Simulation summary

At the r²SCAN+rVV10 level, a free-standing (100) film of 6 cation layers cut from α-PbO2-type (Pbcn) TiO2 (indexed on a 4.5 × 5.5 × 4.9 Å cell, bare) (remark: not checked against measurements) shows a surface stress f along the 4.88 Å cell axis (f > 0 for tension) of -5.84 N/m, a surface stress τ transverse to the 4.88 Å unit-cell edge (τ > 0 tensile) of -1.29 N/m and a magnitude of the surface shear stress along the 4.88 Å cell edge of 0.00 N/m.